Simulation summary

r²SCAN gives Ca4Bi4O8I3Br (Cm) (remark: doubtful: it includes the strain energy of another functional's geometry) an energy of mixing ΔE_mix (reference states: CaBiO2I and CaBiO2Br, both in space group Cmcm) of 2.694 meV per atom.
r2SCAN50 predicts that Ca2Bi2O4IBr (Pm) (remark: doubtful: it includes the strain energy of another functional's geometry) has an energy of mixing ΔE_mix (reference states: CaBiO2I and CaBiO2Br, both in space group Cmcm) of 3.967 meV per atom.